Simulation summary

Formula, System, Theory, Remark, Result
dissociation of adsorbed MoOCl4 into adsorbed MoCl4 and O on NH-precovered Mo(321) (10.8 NH per nm²), periodic surface cell of 1.11 square nanometres, RPBE//rev-vdW-DF2, "the layer rearranges into a higher form than its reference, and a lower one may exist; a pose with a barely broken bond is lower; an adsorbed state may be short-lived; only an estimate, as no saddle converged", activation barrier from the adsorbed reactant 0.52 eV
reaction Ru(acac)(CO)* → Ru(acac)* + CO* on Al/Ru-terminated RuAl(110), acac: acetylacetonate, rev-vdW-DF2, this method missed its lab check, activation barrier from the adsorbed reactant 0.52 eV
"H loss from cyclo[CCCH2CH2CCCH2CH]* to the surface, giving cyclo[CCCH2CH2CCCHCH]* + H*, on Ir(100)", -, rev-vdW-DF2, this method missed its lab check, activation barrier from the adsorbed reactant 1.13 eV
the reaction Cu(hfac)(vtms)* → Cu(vtms)* + hfac* on Al/Cu-terminated η2-CuAl(001) (axes b < c < a), "hfac: hexafluoroacetylacetonate, vtms: vinyltrimethylsilane, SiC5H12", r2SCAN+rVV10//rev-vdW-DF2, the same calculation in rev-vdW-DF2 missed its lab check; it probably has a faster way to split, activation barrier from the adsorbed reactant 0.47 eV; energy of the transition state relative to the gas-phase reactant -3.51 eV
CH3CH(CH3)OH* dissociating to CH3CH(CH2)OH* + H* on Rh(111) at 2.5 Me-amd/nm², "1.57 nm² cell, Me-amd: N,N'-dimethylacetamidinate", optB88-vdW//rev-vdW-DF2, the same calculation in rev-vdW-DF2 missed its lab check on clean surfaces' barriers, activation barrier from the adsorbed reactant 0.91 eV
the reaction cyclo[CCCH2CHCHCHCHCH2]* → cyclo[CCCH2CHCHCHCHCH]* + H* on Al/Cu-terminated θ-CuAl2(101), -, r2SCAN+rVV10//rev-vdW-DF2, the same calculation in rev-vdW-DF2 missed its lab check, activation barrier from the adsorbed reactant 1.12 eV
reaction Ta(NH3)Cp(CO)2* → Ta(NH2)Cp(CO)2* + H* on N-terminated ε-TaN(10-11), -, rev-vdW-DF2, this method missed its lab check; a bond is so stretched that an adsorbate may be little more than its pieces; a pose with a barely broken bond is lower, activation barrier from the adsorbed reactant 0.69 eV
the reaction HCl* → Cl* + H* on Si-terminated NiSi2(111) precovered with 10.4 Si per nm², 1.15 nm² cell, RPBE//rev-vdW-DF2, -, "activation barrier from the adsorbed reactant 0.19 eV; reverse activation barrier from the separately adsorbed products 1.85 eV; energy of the transition state relative to the gas-phase reactant 0.14 eV; energy of the transition state less that on the clean surface, both relative to the gas -0.30 eV"